Calculated properties

With DFT (r2SCAN), we obtain for cubic ordered Hg₀.₂₅Cd₀.₇₅Te [P-43m, no. 215] a square root of the 1D mean-square displacement of Cd at 0 K of 4.9 pm, a square root of the 1D mean-square displacement of Cd at room temperature of 15.6 pm, a square root of the 1D mean-square displacement of Te at 0 K of 4.3 pm, a square root of the 1D mean-square displacement of Te at room temperature of 13.5 pm, a square root of the 1D mean-square displacement of Hg at 0 K of 4.7 pm and a square root of the 1D mean-square displacement of Hg at room temperature of 18.2 pm. With DFT (r2SCAN), we obtain for SrHfO3 [Pnma] a square root of the 1D mean-square displacement of O at 0 K of 5.9 pm, a square root of the 1D mean-square displacement of O at room temperature of 8.7 pm, a square root of the 1D mean-square displacement of Sr at 0 K of 4.1 pm, a square root of the 1D mean-square displacement of Sr at room temperature of 8.5 pm, a square root of the 1D mean-square displacement of Hf at 0 K of 2.6 pm and a square root of the 1D mean-square displacement of Hf at room temperature of 5.3 pm. Calculations on monoclinic LiAlP₂S₆ [C2/c, no. 15] with DFT (r2SCAN) yield a square root of the 1D mean-square displacement of S at 0 K of 5.5 pm and a square root of the 1D mean-square displacement of S at room temperature of 11.2 pm. Calculations on orthorhombic MgB₇ [Imma, no. 74] with DFT (r2SCAN) yield a square root of the 1D mean-square displacement of B at 0 K of 5.0 pm, a square root of the 1D mean-square displacement of B at room temperature of 5.7 pm, a square root of the 1D mean-square displacement of Mg at 0 K of 6.1 pm and a square root of the 1D mean-square displacement of Mg at room temperature of 11.1 pm. With DFT (r2SCAN), we obtain for wurtzite ZnO [P6₃mc, no. 186] a square root of the 1D mean-square displacement of O at 0 K of 5.4 pm, a square root of the 1D mean-square displacement of O at room temperature of 8.7 pm, a square root of the 1D mean-square displacement of Zn at 0 K of 4.3 pm and a square root of the 1D mean-square displacement of Zn at room temperature of 9.0 pm. With DFT (r2SCAN), we obtain for paratellurite (TeO₂) a square root of the 1D mean-square displacement of O at 0 K of 6.3 pm, a square root of the 1D mean-square displacement of O at room temperature of 11.3 pm, a square root of the 1D mean-square displacement of Te at 0 K of 3.4 pm and a square root of the 1D mean-square displacement of Te at room temperature of 8.5 pm. With DFT (r2SCAN), we obtain for orthorhombic BaP₄Te₂ [Pnma, no. 62] a square root of the 1D mean-square displacement of P at 0 K of 5.0 pm, a square root of the 1D mean-square displacement of P at room temperature of 10.0 pm, a square root of the 1D mean-square displacement of Te at 0 K of 4.3 pm, a square root of the 1D mean-square displacement of Te at room temperature of 11.8 pm, a square root of the 1D mean-square displacement of Ba at 0 K of 4.4 pm and a square root of the 1D mean-square displacement of Ba at room temperature of 12.2 pm. With DFT (r2SCAN), we obtain for cubic Cu₃TaTe₄ [P-43m, no. 215] a square root of the 1D mean-square displacement of Cu at 0 K of 4.9 pm, a square root of the 1D mean-square displacement of Cu at room temperature of 11.6 pm, a square root of the 1D mean-square displacement of Te at 0 K of 3.8 pm, a square root of the 1D mean-square displacement of Te at room temperature of 10.1 pm, a square root of the 1D mean-square displacement of Ta at 0 K of 3.1 pm and a square root of the 1D mean-square displacement of Ta at room temperature of 8.4 pm. Calculations on Ca3Al2O6 [I4/mmm] with DFT (r2SCAN) yield a square root of the 1D mean-square displacement of O at 0 K of 5.7 pm, a square root of the 1D mean-square displacement of O at room temperature of 8.4 pm, a square root of the 1D mean-square displacement of Al at 0 K of 4.1 pm, a square root of the 1D mean-square displacement of Al at room temperature of 6.0 pm, a square root of the 1D mean-square displacement of Ca at 0 K of 4.7 pm and a square root of the 1D mean-square displacement of Ca at room temperature of 7.7 pm. Calculations on AgMg2InTe4 [I-42m] with DFT (r2SCAN) yield a square root of the 1D mean-square displacement of Te at 0 K of 4.4 pm and a square root of the 1D mean-square displacement of Te at room temperature of 13.0 pm. With DFT (r2SCAN), we obtain for cubic PtIn₆Ga₂O₈ [Fm-3m, no. 225] a square root of the 1D mean-square displacement of O at 0 K of 5.4 pm, a square root of the 1D mean-square displacement of O at room temperature of 7.8 pm, a square root of the 1D mean-square displacement of Ga at 0 K of 3.7 pm, a square root of the 1D mean-square displacement of Ga at room temperature of 6.8 pm, a square root of the 1D mean-square displacement of In at 0 K of 3.5 pm and a square root of the 1D mean-square displacement of In at room temperature of 7.4 pm. With DFT (r2SCAN), we obtain for tetragonal Ca₂Ga₂SiO₆(OH)₂ [I-42m, no. 121] a square root of the 1D mean-square displacement of H at 0 K of 16.3 pm, a square root of the 1D mean-square displacement of H at room temperature of 20.9 pm, a square root of the 1D mean-square displacement of O at 0 K of 5.9 pm, a square root of the 1D mean-square displacement of O at room temperature of 9.4 pm, a square root of the 1D mean-square displacement of Si at 0 K of 4.1 pm and a square root of the 1D mean-square displacement of Si at room temperature of 7.1 pm. Calculations on Cd2Ge2AsP3 [C2] with DFT (r2SCAN) yield a square root of the 1D mean-square displacement of P at 0 K of 4.9 pm, a square root of the 1D mean-square displacement of P at room temperature of 9.2 pm, a square root of the 1D mean-square displacement of Ge at 0 K of 4.1 pm, a square root of the 1D mean-square displacement of Ge at room temperature of 8.8 pm, a square root of the 1D mean-square displacement of As at 0 K of 4.2 pm and a square root of the 1D mean-square displacement of As at room temperature of 9.4 pm. Calculations on orthorhombic CsAgSe₄ [P2₁2₁2₁, no. 19] with DFT (r2SCAN) yield a square root of the 1D mean-square displacement of Se at 0 K of 5.1 pm, a square root of the 1D mean-square displacement of Se at room temperature of 15.2 pm, a square root of the 1D mean-square displacement of Ag at 0 K of 5.3 pm, a square root of the 1D mean-square displacement of Ag at room temperature of 17.5 pm, a square root of the 1D mean-square displacement of Cs at 0 K of 5.1 pm and a square root of the 1D mean-square displacement of Cs at room temperature of 16.5 pm. Calculations on rhombohedral Sr₃YIrO₆ [R-3c, no. 167] with DFT (r2SCAN) yield a square root of the 1D mean-square displacement of O at 0 K of 5.7 pm, a square root of the 1D mean-square displacement of O at room temperature of 8.3 pm, a square root of the 1D mean-square displacement of Sr at 0 K of 3.8 pm, a square root of the 1D mean-square displacement of Sr at room temperature of 7.6 pm, a square root of the 1D mean-square displacement of Y at 0 K of 3.4 pm and a square root of the 1D mean-square displacement of Y at room temperature of 6.5 pm. With DFT (r2SCAN), we obtain for orthorhombic ZnGeAsP [I2₁2₁2₁, no. 24] a square root of the 1D mean-square displacement of P at 0 K of 4.8 pm, a square root of the 1D mean-square displacement of P at room temperature of 8.3 pm, a square root of the 1D mean-square displacement of Zn at 0 K of 4.6 pm, a square root of the 1D mean-square displacement of Zn at room temperature of 9.9 pm, a square root of the 1D mean-square displacement of Ge at 0 K of 4.0 pm and a square root of the 1D mean-square displacement of Ge at room temperature of 8.2 pm.